Computed values

crystal  symmetry  system  theory  remark  result
subsurface oxygen occupying an interstitial position in Si-terminated TaSi$_{2}$(10$\bar{1}$2)  -  1.0 O/nm², most stable site at a depth of 2.15–4.3 Å  RPBE on rescaled rev-vdW-DF2 geometries  the same calculation in rev-vdW-DF2 missed its lab check on pure metals  reaction energy for H$_{2}$O(g) → O(absorbed) + H$_{2}$(g) (negative if exothermic) 2.11 eV; energy relative to adsorbed O 3.20 eV
reaction N$_{2}$H$_{4}$* + F* → NH$_{2}$NH* + HF* on Ir(111) precovered with 11.6 F per nm²  -  1.03 nm² surface supercell  r2SCAN+rVV10//rev-vdW-DF2  the same calculation in rev-vdW-DF2 missed its lab check on clean surfaces' barriers  transition-state energy relative to that on the clean surface, both referenced to the gas phase -2.02 eV
InGaZnO$_{4}$ (amorphous, quench rate = 270 K/ps)  -  O atom (bonded to 2 In and 1 Ga; 3.82 Å from the defect) at an O vacancy holding one H (charge +1; as H on metal; the missing O was bonded to 2 In and 2 Zn; nearest metals Zn at 2.0 Å, Zn at 2.0 Å, In at 2.1 Å, Zn at 3.2 Å and Ga at 3.3 Å)  r2SCAN  such values missed their lab check; a learned potential made the glass; includes a lasting rearrangement of the glass  nuclear quadrupole coupling constant C_Q of ¹⁷O 5.21 MHz; asymmetry η$_{Q}$ of the quadrupole coupling tensor 0.52
V_O defect in amorphous In-Ga-Zn oxide, In/Ga/Zn = 2/1/3  -  162-atom supercell, sample 7  HSE06 (relaxed in HSE06) + transition-state theory with r2SCAN prefactors  a learned potential made the glass; not checked against measurements  log₁₀(D / cm² s⁻¹) at 100 °C for E$_{F}$ = E$_{CBM}$, including trapping at q = 0 -20.0; log₁₀(D / cm² s⁻¹) at 200 °C for E$_{F}$ = E$_{CBM}$, including trapping at q = 0 -16.0; log₁₀(D / cm² s⁻¹) at 300 °C for E$_{F}$ = E$_{CBM}$, including trapping at q = 0 -13.4; log₁₀(D / cm² s⁻¹) at 400 °C for E$_{F}$ = E$_{CBM}$, including trapping at q = 0 -11.6
amorphous Si$_{3}$N$_{4}$ bearing 4.3 NH$_{2}$ groups and 4.3 NH groups per square nanometer  -  surface Si atom (bonded to 3 N, and to C of the adsorbate; 2.4 Å below the adsorbate-free surface's top heavy atom) beside reacted CO (inserted into a surface Si-N bond), surface concentration Γ = 0.86 nm⁻²  PBEsol ΔSCF on r2SCAN+rVV10 geometries  its lab check passed, but had no case like this; one small patch, and a learned potential made the glass; the surface is metastable, as it has a lower form; other products may be lower  binding energy E$_{b}$ of the silicon 2p3/2 level with respect to the vacuum level of the surface without adsorbates (calibrated to one measured line) 104.65 eV; Si 2p3/2 binding energy shift relative to the substrate peak -0.46 eV
decomposition of chemisorbed or physisorbed Si$_{3}$H$_{8}$ to surface-bound SiH$_{3}$SiHSiH$_{3}$ and H on Co/Si-terminated CoSi(100)  -  -  harmonic transition-state theory on rev-vdW-DF2  this method missed its lab check on barriers; it probably has a faster way to split; no saddle was found on the path  log₁₀(k_−1/s⁻¹), reverse step, per site with θ = 1 for each reacting adsorbate, T = 300 °C 7.6; log₁₀ of the surface reaction probability per collision from the gas phase at 300 °C 0.0
gas-phase EI fragmentation of SnH$_{2}$(OH) giving [SnH$_{2}$]⁺ (a loose complex of fragments) + OH + 2e⁻  -  -  B2GP-PLYP-D3(BJ)//ωB97X-D3(BJ)  not checked against measurements  0 K thermochemical limit for the reaction 10.33 eV
neutral Xe atom interacting with a second neutral Xe atom in vacuum  -  lowest-energy state found, with respect to the isolated atoms  scalar-relativistic PBE0  the same calculation in r2SCAN missed its lab check on noble gases' repulsion below 80 eV  interaction energy at a separation of 1.4 Å 92.80 eV; interaction energy at a separation of 1.5 Å 68.72 eV; interaction energy at a separation of 1.6 Å 51.63 eV; interaction energy at a separation of 1.8 Å 29.87 eV; interaction energy at a separation of 2 Å 17.33 eV; interaction energy at a separation of 2.2 Å 10.00 eV
Cu_Si defect 0.6 Å beneath the Ni-terminated (100) surface of δ-Ni$_{2}$Si  -  cell edges b₀ < a₀ < c₀  BEEF-vdW on rescaled rev-vdW-DF2 geometries  the same calculation in rev-vdW-DF2 missed its lab check on pure metals  impurity segregation energy, E(this site) − E(same site type 3.5 Å deep) 0.22 eV
YPdGa2  Cmcm  r2SCAN structure, axes a < c < b  r2SCAN  -  ballistic conductance per unit area across the (111) plane 0.495 ×10¹⁵ S/m²
BPSG with an atomic ratio B:P:Si = 3:2:14 (modeled as Si$_{28}$B$_{6}$P$_{4}$O$_{75}$)  -  one NO molecule, lowest-energy interstitial site of one cell, centre 2.89 Å from the nearest pristine host atom, shortest contact with the host N···O 2.78 Å, static configuration  r2SCAN+rVV10  the glass is a bond-switching model; the search can miss sites where the gas takes an electron or reacts  maximum guest harmonic frequency in the frozen-host approximation 1980 cm⁻¹; ω$_{harm}$ of the guest (2nd highest mode, fixed host) 140 cm⁻¹; 3rd highest harmonic normal-mode frequency of the gas species with the glass network fixed 120 cm⁻¹; harmonic vibrational frequency of the guest's 4th highest mode with the glass atoms frozen 100 cm⁻¹; harmonic vibrational frequency of the guest's 5th highest mode with the glass atoms frozen 80 cm⁻¹; harmonic vibrational frequency of the guest's 6th highest mode with the glass atoms frozen 60 cm⁻¹
the gas-phase reaction Cu(thd)2 + HF → CuF(thd) + Hthd  -  thd: 2,2,6,6-tetramethyl-3,5-heptanedionato  ωB97M(2)//PBE0-D3(BJ)  not checked against measurements  ΔH$_{rxn}$ at 298 K 84.3 kJ mol⁻¹